| Compound | Functional | Result |
|---|---|---|
| C49 HfGe2(010) covered by hexagonal C(0001), coincidence cell 3 | r2SCAN+rVV10 | work per unit area to separate the interface into two free surfaces 0.477 J/m2; shortest nearest-neighbour distance across the interface 2.67 angstrom; Φ(C) − Φ(HfGe2) 0.248 eV |
| Lu3Si5 on Ge(111) | r2SCAN with HSE06 band edges | Ec − EF at the interface 0.284 eV; EF − Ev at the interface 0.368 eV |